First-principles data

Task: estimate the r²SCAN result for CaLa3Ni4O12 [P-42m].
Answer: net spin moment 0.15 μB per atom

When Mn3O4 (spinel) is measured, the saturation moment per atom is 0.264 μB.
Q: What does r²SCAN give for orthorhombic Mn3O4 [Cmcm]?
A: The net spin moment is 0.00 μB per atom.

Q: What does r²SCAN give for hexagonal LaMgPt [P-62m]?
A: The net spin moment is 0.00 μB per atom.

Task: estimate the r²SCAN result for tetragonal Sc3Mn3Fe10As8 [P4mm].
Answer: net spin moment 0.00 μB per atom